Calculated properties

According to PBEsol ΔSCF on r2SCAN+rVV10 geometries, a C atom (bonded to H and 2 C, and to W of the surface; one of 2 alike) of intact adsorbed Pt(MeCp)Me3 on uncovered (110) face of tungsten (θ = 0.88 nm⁻²) (remark: not checked against measurements; partly dissociated, with a bond stretched by over 18%; at best metastable, as a reacted form is lower) has a core-level C 1s binding-energy shift (relative to C bonded to H, 2 C and Pt in gaseous Pt(MeCp)Me3, C-C 1.43 Å, C-Pt 2.33 Å, after adding the adsorbate-free surface's work function) of -1.39 eV. At the HSE06 ΔSCF on r2SCAN+rVV10 geometries level, a C atom (bonded to 3 H and C; C-C 1.52 Å) of intact adsorbed Hf(NEtMe)4 on fluorinated (-111) surface of monoclinic HfO2 with 18.3 F atoms per nm² (θ = 0.76 nm⁻²) (remark: not checked against measurements; the surface is metastable, as it has a lower form; a bond of the surface opens) shows a core-level C 1s binding-energy shift (relative to C bonded to 3 H and C in gaseous Hf(NEtMe)4) of 1.73 eV. At the PBEsol ΔSCF on r2SCAN+rVV10 geometries level, a C atom (bonded to 3 H and Al; one of 2 alike) of intact adsorbed AlMe2(OiPr) on bare α-quartz SiO2(0001), closed by siloxane bridges (coverage 0.70 per nm²) (remark: not checked against measurements) shows a core-level C 1s binding-energy shift (relative to C bonded to 3 H and Al in gaseous AlMe2(OiPr)) of -0.61 eV. According to HSE06 ΔSCF on r2SCAN geometries, a calcium-for-silicon substitution in 4H-silicon carbide (4H polytype, charge -2, on the Si site with 4 C at 1.88 to 1.89 Å, atom: C with 3 Si at 1.79 to 1.80 Å and 1 Ca at 2.24 Å, 2.2 Å from the defect) (remark: such values missed their lab check) has a core-level C 1s binding-energy shift (relative to the same site in the perfect crystal) of -2.29 eV and a core-level C 1s binding-energy shift (relative to the mean over C's sites in the perfect crystal) of -2.32 eV. At the PBEsol ΔSCF on r2SCAN+rVV10 geometries level, a C atom (bonded to 2 H and 2 C; one of 2 alike) of intact adsorbed BuOH on clean TiN(100) (θ = 0.86 nm⁻²) (remark: not checked against measurements; the hole is probably overscreened in this small cell) shows a core-level C 1s binding-energy shift (relative to C bonded to 2 H and 2 C in gaseous BuOH, a mean over 2 such atoms, after adding the adsorbate-free surface's work function) of -1.25 eV. At the HSE06 ΔSCF on r2SCAN+rVV10 geometries level, a C atom (bonded to H, N and C; one of 2 alike) of intact adsorbed pyridine on hexagonal La2O3(0001) hydroxylated to 10.0 OH groups/nm² (θ = 0.83 nm⁻²) (remark: not checked against measurements; one of several forms of this termination; the surface is metastable, as it has a lower form; a little less sure, as it converged slowly) shows a core-level C 1s binding-energy shift (relative to C bonded to H, N and C in gaseous pyridine) of -1.05 eV. According to HSE06 ΔSCF on r2SCAN+rVV10 geometries, a C atom (bonded to H and 2 C; one of 4 alike) of intact adsorbed ZrCp(NMe2)3 on bare (0001) face of beta-Si3N4 (θ = 0.67 nm⁻²) (remark: not checked against measurements; the surface is metastable, as it has a lower form; partly dissociated, with a bond stretched by over 18%) has a core-level C 1s binding-energy shift (relative to C bonded to H, 2 C and Zr in gaseous ZrCp(NMe2)3) of -0.85 eV. At the PBEsol ΔSCF on r2SCAN+rVV10 geometries level, a C atom (in CO; bonded to O, and to 2 Pt of the surface) of the adsorbed product of the step CoCp(CO)2 → Co(C5H5)(CO)* + CO* on uncovered (111) face of platinum (θ = 0.94 nm⁻²) (remark: not checked against measurements; not fully relaxed in its magnetic state; the product may have lower forms) shows a core-level C 1s binding-energy shift (relative to C bonded to O and Co in gaseous CoCp(CO)2, after adding the adsorbate-free surface's work function) of -0.88 eV. At the r2SCAN ΔSCF level, a substitutional cobalt dopant in carbon (Fd-3m, No. 227) (charge +1, atom: C with 3 C at 1.51 Å and 1 Co at 1.74 Å, 1.7 Å from the defect) (remark: such values missed their lab check; one k-point can split like atoms by about 0.3 eV; less sure, as charge may have moved towards the hole) shows a core-level C 1s binding-energy shift (relative to the perfect crystal) of 0.11 eV and a final-state (screening) part of the C 1s shift (relative to the perfect crystal) of -0.49 eV. According to r2SCAN ΔSCF on r2SCAN+rVV10 geometries, a C atom (in C2H5; bonded to 2 H and C, and to O of the surface) of reacted ZnEt2 (split into C2H5Zn (on Cu and O) and C2H5O (with O from the slab, with no bond to the surface)) on clean Cu2O(111) (θ = 0.81 nm⁻²) (remark: not checked against measurements; another termination may be more stable; the surface is metastable, as it has a lower form; includes a rearrangement of the slab; other products may be lower; less sure, as electrons probably drifted into a level that the hole pulls down) has a core-level C 1s binding-energy shift (relative to C bonded to 2 H, C and Zn in gaseous ZnEt2) of 1.85 eV and a final-state (screening) part of the C 1s shift (relative to C bonded to 2 H, C and Zn in gaseous ZnEt2) of -0.99 eV. At the r2SCAN ΔSCF on r2SCAN+rVV10 geometries level, a C atom (in C5H7CuO2; bonded to O and 2 C; one of 2 alike) of the adsorbed product of the step Cu(acac)2 → Cu(acac)* + acac* on bare Rh(111) (coverage 1.01 per nm²) (remark: not checked against measurements; the product may have lower forms) shows a core-level C 1s binding-energy shift (relative to C bonded to 4 H in gaseous CH4, after adding the adsorbate-free surface's work function) of 0.24 eV, an initial-state part of the C 1s shift (relative to C bonded to 4 H in gaseous CH4, after adding the adsorbate-free surface's work function) of 4.50 eV and a final-state (screening) part of the C 1s shift (relative to C bonded to 4 H in gaseous CH4, after adding the adsorbate-free surface's work function) of -4.26 eV. According to HSE06 ΔSCF on r2SCAN+rVV10 geometries, a C atom (in C5H7NiO2; bonded to O and 2 C; one of 2 alike) of the adsorbed product of the step Si-H* + Ni(acac)2 → Si-Ni(acac)* + Hacac on Si(100)-(2×1), with one H on each dimer atom (coverage 0.85 per nm²) (remark: not checked against measurements; the product may have lower forms; less sure, as electrons probably drifted into a level that the hole pulls down) has a core-level C 1s binding-energy shift (relative to C bonded to O and 2 C in gaseous Ni(acac)2) of -1.21 eV. According to RPBE ΔSCF on r2SCAN+rVV10 geometries, a C atom (bonded to 3 H and C; 2.8 Å above the adsorbate-free surface's top heavy atom; one of 2 alike) of intact adsorbed Mo(NtBu)2(NMe2)2 on Ru(0001), with a quarter layer of O in hcp hollows (2×2) (coverage 0.57 per nm²) (remark: not checked against measurements) has a core-level C 1s binding-energy shift (relative to C bonded to 3 H and C in gaseous Mo(NtBu)2(NMe2)2, after adding the adsorbate-free surface's work function) of -0.29 eV. According to HSE06 ΔSCF on r2SCAN+rVV10 geometries, a C atom (bonded to 3 H and C; 1.9 Å above the adsorbate-free surface's top heavy atom; one of 2 alike) of intact adsorbed AlEt3 on bare (-111) surface of monoclinic ZrO2 (θ = 0.75 nm⁻²) (remark: not checked against measurements) has a core-level C 1s binding-energy shift (relative to C bonded to 3 H and C in gaseous AlEt3) of -0.72 eV. At the PBEsol ΔSCF on r2SCAN+rVV10 geometries level, a C atom (in CO; bonded to O, and to O and Ir of the surface) of reacted dicobalt hexacarbonyl tert-butylacetylene (split into C10H10Co2O4 (on Ir), CO (on Ir and O) and CO2 (with O from the slab, with no bond to the surface)) on Ir(111) with one fcc-bound O atom per four top-layer Ir atoms (2×2 periodicity) (θ = 0.98 nm⁻²) (remark: not checked against measurements; other products may be lower) shows a core-level C 1s binding-energy shift (relative to C bonded to O and Co in gaseous CCTBA, a mean over 6 such atoms, after adding the adsorbate-free surface's work function) of -1.22 eV. At the RPBE ΔSCF on r2SCAN+rVV10 geometries level, a C atom (in CH3O; bonded to 3 H and O) of reacted MeOH (split into CH3O (on Ta) and H (on Ta)) on bare θ-TaN(0001), ending in Ta (θ = 1.12 nm⁻²) (remark: not checked against measurements; the surface is metastable, as it has a lower form; other products may be lower) shows a core-level C 1s binding-energy shift (relative to C bonded to 3 H and O in gaseous MeOH, after adding the adsorbate-free surface's work function) of -1.09 eV. According to HSE06 ΔSCF on r2SCAN+rVV10 geometries, a C atom (in C2H7NSi; bonded to 3 H and N; one of 2 alike) of the adsorbed product of the step O-H* + O-SiH(NMe2)2* → (O)2SiH(NMe2)* + HNMe2 (earlier: SiH(NMe2)3 binds at O-H and loses NMe2 as HNMe2) on hydroxylated alpha-phase Al2O3 (0001) with 15.3 × 10¹⁴ bridging OH groups per cm² (θ = 0.73 nm⁻²) (remark: not checked against measurements; the product may have lower forms) has a core-level C 1s binding-energy shift (relative to C bonded to 3 H and N in gaseous SiH(NMe2)3) of -1.37 eV. According to HSE06 ΔSCF on r2SCAN+rVV10 geometries, a C atom (bonded to 3 H and N; one of 8 alike) of intact adsorbed Hf(NMe2)4 on AlN(10-10) with one OH on each surface Al atom and one H on each surface N atom (θ = 1.08 nm⁻²) (remark: not checked against measurements; the surface is metastable, as it has a lower form; at best metastable, as a reacted form is lower) has a core-level C 1s binding-energy shift (relative to C bonded to 3 H and N in gaseous Hf(NMe2)4, a mean over 8 such atoms) of -0.96 eV. According to HSE06 ΔSCF, a C atom (bonded to 3 C at 1.56 to 1.57 Å; 0.5 Å from the defect's centre; 6.5 Å into the 4H-SiC from the interface) at a Si vacancy (charge +1; spin moment 1 μB; 6.8 Å into the 4H-SiC from the interface) in a stack of 4H-SiC(11-20) with an overlayer of SiO2 (remark: atoms' shifts narrowly missed their lab check; one small model of the interface; the mean of any spin-split line; atoms move off their sites) has a core-level C 1s binding-energy shift (relative to the mean line inside the 4H-SiC without the defect) of 2.61 eV. According to r2SCAN ΔSCF on r2SCAN+rVV10 geometries, a C atom (bonded to H and 2 C, and to Ga of the surface) of intact adsorbed acetylacetone (enol) on clean GaN(10-10) (θ = 1.01 nm⁻²) (remark: not checked against measurements; at best metastable, as a reacted form is lower) has a core-level C 1s binding-energy shift (relative to C bonded to H and 2 C in gaseous Hacac) of -0.91 eV, an initial-state part of the C 1s shift (relative to C bonded to H and 2 C in gaseous Hacac) of 0.88 eV and a final-state (screening) part of the C 1s shift (relative to C bonded to H and 2 C in gaseous Hacac) of -1.79 eV. According to RPBE ΔSCF on r2SCAN+rVV10 geometries, a C atom (in C8H13Pt; bonded to 3 C and Pt) of the adsorbed product of the step Pt(MeCp)Me3 → Pt(MeCp)Me2* + Me* on bare Al(111) (coverage 0.91 per nm²) (remark: not checked against measurements; the product may have lower forms; a charge-transfer final state, so the main line may lie higher) has a core-level C 1s binding-energy shift (relative to C bonded to 3 C and Pt in gaseous Pt(MeCp)Me3, after adding the adsorbate-free surface's work function) of -1.51 eV. According to PBEsol ΔSCF on r2SCAN+rVV10 geometries, a C atom (bonded to 3 H and C) of intact adsorbed Pt(MeCp)Me3 on OH-terminated amorphous InGaZnO4 (6.9 OH nm⁻²) (θ = 0.86 nm⁻²) (remark: not checked against measurements; one small patch, and a learned potential made the glass; the surface is metastable, as it has a lower form; partly dissociated, with a bond stretched by over 18%; a bond of the surface opens) has a core-level C 1s binding-energy shift (relative to C bonded to 3 H and C in gaseous Pt(MeCp)Me3) of -1.16 eV. According to PBEsol ΔSCF on r2SCAN+rVV10 geometries, a C atom (bonded to 3 H and Si; C-Si 1.86 Å) of intact adsorbed SiMe3(NMe2) on bare bixbyite In2O3(111) (coverage 0.56 per nm²) (remark: not checked against measurements) has a core-level C 1s binding-energy shift (relative to C bonded to 3 H and Si in gaseous SiMe3(NMe2)) of -0.56 eV. At the PBEsol ΔSCF on r2SCAN+rVV10 geometries level, a C atom (in CH3; bonded to 3 H, and to Ge of the surface) of reacted Pt(MeCp)Me3 (split into C8H13Pt (on Ge) and CH3 (on Ge)) on clean Ge(100)-p(2×2) with buckled dimers (θ = 0.78 nm⁻²) (remark: not checked against measurements; other products may be lower) shows a core-level C 1s binding-energy shift (relative to C bonded to 3 H and Pt in gaseous Pt(MeCp)Me3) of -0.95 eV. According to PBEsol ΔSCF on r2SCAN+rVV10 geometries, a C atom (bonded to 3 H and C; one of 3 alike) of intact adsorbed tBuOH on uncovered (110) face of molybdenum (θ = 0.89 nm⁻²) (remark: not checked against measurements) has a core-level C 1s binding-energy shift (relative to C bonded to 3 H and C in gaseous tBuOH, after adding the adsorbate-free surface's work function) of -0.92 eV. At the HSE06 ΔSCF on r2SCAN+rVV10 geometries level, a C atom (in C4H10Al; bonded to 3 H and C; 1.5 Å above the adsorbate-free surface's top heavy atom) of reacted AlEt3 (split into C4H10Al (on O) and C2H5 (on Zn)) on ZnO(0001) (wurtzite, hydroxylated, 5.6 bridging OH/nm²) (θ = 0.92 nm⁻²) (remark: not checked against measurements; the slab has an unscreened polarization field; other products may be lower) shows a core-level C 1s binding-energy shift (relative to C bonded to 3 H and C in gaseous AlEt3) of -2.23 eV. At the PBEsol ΔSCF on r2SCAN+rVV10 geometries level, a C atom (bonded to 3 H and C; 2.9 Å above the adsorbate-free surface's top heavy atom; one of 2 alike) of intact adsorbed AlEt3 on clean GaAs(110) (θ = 0.74 nm⁻²) (remark: not checked against measurements; partly dissociated, with a bond stretched by over 18%) shows a core-level C 1s binding-energy shift (relative to C bonded to 3 H and C in gaseous AlEt3) of -0.86 eV. According to r2SCAN ΔSCF on r2SCAN+rVV10 geometries, a C atom (bonded to H and 2 C, and to Ru of the surface; one of 3 alike) of intact adsorbed pyridine on bare RuAl(110) (coverage 1.00 per nm²) (remark: not checked against measurements) has a core-level C 1s binding-energy shift (relative to C bonded to H and 2 C in gaseous pyridine, a mean over 3 such atoms, after adding the adsorbate-free surface's work function) of -1.91 eV, an initial-state part of the C 1s shift (relative to C bonded to H and 2 C in gaseous pyridine, a mean over 3 such atoms, after adding the adsorbate-free surface's work function) of 1.05 eV and a final-state (screening) part of the C 1s shift (relative to C bonded to H and 2 C in gaseous pyridine, a mean over 3 such atoms, after adding the adsorbate-free surface's work function) of -2.96 eV. At the PBEsol ΔSCF on r2SCAN+rVV10 geometries level, a C atom (in C8H13Pt; bonded to H and 2 C; C-C 1.37 to 1.45 Å) of reacted Pt(MeCp)Me3 (split into C8H13Pt (on Ge and Si) and CH3 (on Si)) on clean Si0.5Ge0.5(100)-p(2×2) with buckled dimers (θ = 0.82 nm⁻²) (remark: not checked against measurements; one random arrangement of the alloy; other products may be lower; less sure, as electrons probably drifted into a level that the hole pulls down) shows a core-level C 1s binding-energy shift (relative to C bonded to H, 2 C and Pt in gaseous Pt(MeCp)Me3, a mean over 2 such atoms) of -1.16 eV.